In4Se3S (P63mc) / r²SCAN+rVV10 / lattice thermal conductivity along a at 300 K by the Boltzmann equation in r2SCAN: 11.09 W/(m K) / lattice thermal conductivity along b at 300 K by the Boltzmann equation in r2SCAN: 11.09 W/(m K) / lattice thermal conductivity along c at 300 K by the Boltzmann equation in r2SCAN: 0.85 W/(m K) / free path beyond which half of the heat is carried at 300 K by the Boltzmann equation in r2SCAN: 77.2 nm / mean lattice thermal conductivity with one isotope of each element at 300 K by the Boltzmann equation in r2SCAN: 7.82 W/(m K) / share of the heat-carrying phonons' scattering that is by four-phonon collisions at 300 K by the Boltzmann equation in r2SCAN: 14.9 %